Crystal & Space group & Case & Functional & Bond distance r_Ti–N (bond with the largest elongation, shear strain 0%) [Å] & Bond distance r_Ti–N (bond with the largest elongation, shear strain 1.4%) [Å] & Bond distance r_Ti–N (bond with the largest elongation, shear strain 3.5%) [Å] & Bond distance r_Ti–N (bond with the largest elongation, shear strain 7%) [Å] & Bond distance r_Ti–N (bond with the largest elongation, shear strain 10.5%) [Å] & Bond distance r_Ti–N (bond with the largest elongation, shear strain 14%) [Å] \\
\hline
TiN & Fm-3m & sheared along [-1-12] on (111), cell otherwise free to relax & r²SCAN & 2.116 & 2.128 & 2.148 & 2.182 & 2.219 & 2.257 \\